Simulation summary

amorphous phase of In-Ga-Zn-O with 2:3:1 cation stoichiometry, Ga atom (bonded to 5 O at 1.86 to 2.07 Å), quenched, defect-free, sample ID 6
functional: HSE06 on r2SCAN geometries
remark: such values missed their lab check; a learned potential made the glass
⁷¹Ga QCC (C_Q): 12.5 MHz

Ga-Zn-O in the amorphous phase (Ga:Zn at. ratio 2:1), Ga atom (bonded to 4 O; 3.41 Å from the defect) at an O vacancy (charge +2; the missing O was bonded to 2 Ga and 1 Zn; nearest metals Ga at 1.8 Å, Zn at 2.3 Å, Ga at 2.4 Å, Ga at 3.1 Å and Ga at 3.1 Å)
functional: r²SCAN
remark: such values missed their lab check; a learned potential made the glass
⁷¹Ga QCC (C_Q): -21.0 MHz
quadrupole asymmetry parameter η: 0.89

In-Ga-O in the amorphous phase (In:Ga at. ratio 1:5), Ga atom (bonded to 4 O; 3.59 Å from the defect) at interstitial H (charge +1; as a hydroxyl; nearest metals Ga at 2.3 Å, Ga at 2.5 Å, Ga at 2.5 Å, Ga at 2.7 Å and Ga at 3.2 Å)
functional: LAK on r2SCAN geometries
remark: such values missed their lab check; a learned potential made the glass
⁷¹Ga QCC (C_Q): 23.0 MHz

Ga-Zn-O in the amorphous phase (Ga:Zn at. ratio 1:1), Ga atom (bonded to 4 O at 1.81 to 1.88 Å) (the higher in coupling of 2 such), quenched, defect-free, sample ID 5
functional: r²SCAN
remark: such values missed their lab check; a learned potential made the glass
⁷¹Ga QCC (C_Q): 15.2 MHz
quadrupole asymmetry parameter η: 0.57

amorphous Ga₂O₃ (a-Ga₂O₃), Ga atom (bonded to 5 O; 3.74 Å from the defect) at an O vacancy (charge +2; the missing O was bonded to 4 Ga; nearest metals Ga at 2.1 Å, Ga at 2.2 Å, Ga at 2.3 Å, Ga at 2.5 Å and Ga at 3.4 Å)
functional: HSE06 on r2SCAN geometries
remark: such values missed their lab check; a learned potential made the glass
⁷¹Ga QCC (C_Q): 16.7 MHz

amorphous phase of In-Ga-Zn-O with 2:1:3 cation stoichiometry, Ga atom (bonded to 4 O; 3.56 Å from the defect) at an O vacancy (charge +2; the missing O was bonded to 2 Ga and 1 Zn; nearest metals Ga at 1.4 Å, Zn at 2.2 Å, Ga at 2.5 Å, Zn at 2.7 Å and Zn at 2.8 Å)
functional: HSE06 on r2SCAN geometries
remark: such values missed their lab check; a learned potential made the glass; includes a lasting rearrangement of the glass
⁷¹Ga QCC (C_Q): 21.2 MHz

In-Ga-O in the amorphous phase (In:Ga at. ratio 1:2), Ga atom (bonded to 4 O; 3.84 Å from the defect) at an O vacancy (charge 0; the missing O was bonded to 3 Ga; nearest metals Ga at 1.6 Å, Ga at 1.7 Å, Ga at 2.3 Å, Ga at 2.9 Å and Ga at 3.1 Å)
functional: LAK on r2SCAN geometries
remark: such values missed their lab check; a learned potential made the glass
⁷¹Ga QCC (C_Q): 11.3 MHz

amorphous In-Ga-Zn oxide (In:Ga:Zn = 1:1:2), Ga atom (bonded to 5 O at 1.88 to 2.02 Å), defect-free, quenched sample 7
functional: HSE06 on r2SCAN geometries
remark: such values missed their lab check; a learned potential made the glass
⁷¹Ga QCC (C_Q): 20.5 MHz

amorphous Ga-Zn oxide (Ga:Zn = 5:1), Ga atom (bonded to 4 O; 2.25 Å from the defect) at an O vacancy (charge +2; the missing O was bonded to 3 Ga; nearest metals Ga at 2.3 Å, Ga at 2.3 Å, Ga at 2.9 Å, Ga at 3.0 Å and Zn at 3.3 Å)
functional: LAK on r2SCAN geometries
remark: such values missed their lab check; a learned potential made the glass; includes a lasting rearrangement of the glass
⁷¹Ga QCC (C_Q): 35.3 MHz

amorphous phase of In-Ga-Zn-O with 1:4:1 cation stoichiometry, Ga atom (bonded to 5 O; 3.61 Å from the defect) at an O vacancy with one H 2.6 Å away (charge -1; as H on metal; the missing O was bonded to 1 In and 2 Ga; the metals nearest to the vacant site are Ga at 1.4 Å, In at 1.9 Å, Ga at 2.1 Å, Zn at 3.1 Å and Ga at 3.4 Å)
functional: LAK on r2SCAN geometries
remark: such values missed their lab check; a learned potential made the glass; metals trap two of the electrons, and in HSE06 such forms are almost never as stable as charge +1
⁷¹Ga QCC (C_Q): 25.6 MHz

Ga-Zn-O in the amorphous phase (Ga:Zn at. ratio 1:5), Ga atom (bonded to 5 O; 3.85 Å from the defect) at interstitial H (charge -1; as H on metal; nearest metals Zn at 1.6 Å, Zn at 1.7 Å, Zn at 2.5 Å, Zn at 3.0 Å and Ga at 3.0 Å)
functional: r²SCAN
remark: such values missed their lab check; a learned potential made the glass; usually not the lowest form at this charge; includes a lasting rearrangement of the glass; the sign means little, as η is near 1
⁷¹Ga QCC (C_Q): 21.5 MHz
quadrupole asymmetry parameter η: 0.90

In-Ga-O in the amorphous phase (In:Ga at. ratio 2:1), Ga atom (bonded to 4 O at 1.84 to 1.91 Å), quenched, defect-free, sample ID 8
functional: HSE06 on r2SCAN geometries
remark: such values missed their lab check; a learned potential made the glass
⁷¹Ga QCC (C_Q): 12.0 MHz

In-Ga-O in the amorphous phase (In:Ga at. ratio 1:1), Ga atom (bonded to 4 O at 1.79 to 1.89 Å) (the higher in coupling of 2 such), quenched, defect-free, sample ID 5
functional: HSE06 on r2SCAN geometries
remark: such values missed their lab check; a learned potential made the glass
⁷¹Ga QCC (C_Q): -16.0 MHz

amorphous phase of In-Ga-Zn-O with 3:2:1 cation stoichiometry, Ga atom (bonded to 4 O at 1.83 to 1.90 Å), quenched, defect-free, sample ID 4
functional: r²SCAN
remark: such values missed their lab check; a learned potential made the glass
⁷¹Ga QCC (C_Q): 16.2 MHz
quadrupole asymmetry parameter η: 0.48

amorphous In-Ga oxide (In:Ga = 3:1), Ga atom (bonded to 5 O at 1.85 to 2.04 Å), defect-free, quenched sample 5
functional: r²SCAN
remark: such values missed their lab check; a learned potential made the glass
⁷¹Ga QCC (C_Q): -14.8 MHz
quadrupole asymmetry parameter η: 0.19

amorphous phase of In-Ga-Zn-O with 1:2:1 cation stoichiometry, Ga atom (bonded to 5 O; 3.56 Å from the defect) at interstitial H (charge +1; as a hydroxyl; nearest metals Ga at 2.3 Å, In at 2.6 Å, Ga at 2.8 Å, Ga at 2.8 Å and Ga at 2.9 Å)
functional: LAK on r2SCAN geometries
remark: such values missed their lab check; a learned potential made the glass; the sign means little, as η is near 1
⁷¹Ga QCC (C_Q): 8.1 MHz

amorphous InGaZnO4 of low density (5.24 g/cm³), Ga atom (bonded to 5 O; 3.65 Å from the defect) at an O vacancy with one H 2.5 Å away (charge -1; as H on metal; the missing O was bonded to 2 In and 2 Zn; the metals nearest to the vacant site are In at 1.7 Å, Zn at 1.8 Å, In at 2.1 Å, Zn at 2.3 Å and Ga at 3.4 Å)
functional: LAK on r2SCAN geometries
remark: such values missed their lab check; a learned potential made the glass; it may ionize in a larger cell; metals trap two of the electrons, and in HSE06 such forms are almost never as stable as charge +1
⁷¹Ga QCC (C_Q): 20.5 MHz

amorphous phase of In-Ga-Zn-O with 1:3:6 cation stoichiometry, Ga atom (bonded to 4 O; 3.42 Å from the defect) at an O vacancy (charge +2; the missing O was bonded to 1 Ga and 3 Zn; nearest metals Ga at 2.0 Å, Zn at 2.1 Å, Zn at 2.7 Å, Zn at 2.8 Å and Ga at 3.4 Å)
functional: HSE06 on r2SCAN geometries
remark: such values missed their lab check; a learned potential made the glass
⁷¹Ga QCC (C_Q): -12.9 MHz

amorphous phase of In-Ga-Zn-O with 2:1:1 cation stoichiometry, Ga atom (bonded to 5 O; 2.58 Å from the defect) at two interstitial H from a split H2 (charge 0; as one H on metal and a hydroxyl; the metals nearest to either H are In at 1.7 Å, Zn at 2.5 Å, Ga at 2.6 Å, In at 2.6 Å and Ga at 3.0 Å)
functional: r²SCAN
remark: such values missed their lab check; a learned potential made the glass; the structure isn't a minimum in HSE06; the sign means little, as η is near 1
⁷¹Ga QCC (C_Q): 21.4 MHz
quadrupole asymmetry parameter η: 0.94